DFT results

Q: What does r2SCAN+rVV10 give for cesium potassium indium chloride (CsKIn2Cl4) in P2/m, No. 10?
A: The energy above hull is 125 meV/atom, the cohesive energy is 3.11 eV/atom and the density is 3.32 g/cm³.